{"compound": "shorted parallel-plate capacitor made of (0001)-oriented WZ GaN and (111)-oriented, tantalum-terminated TaC electrodes", "system": "8 cation planes thick, rock-salt TaC strained to fit the film, single domain, at the interface that the polarization points toward", "method": "r2SCAN+rVV10", "remark": "not checked against measurements; an interface reacted; the film reconstructed here", "surface density of contacts between the film's N and the electrode's Ta [per nm²]": 34.2, "minimum distance between N in the film and Ta in the electrode [Å]": 2.14, "mean separation of film N and electrode Ta atoms in contact across the interface [Å]": 2.14, "surface density of contacts between the film's Ga and the electrode's Ta [per nm²]": 11.4, "minimum distance between Ga in the film and Ta in the electrode [Å]": 3.50, "mean separation of film Ga and electrode Ta atoms in contact across the interface [Å]": 3.50}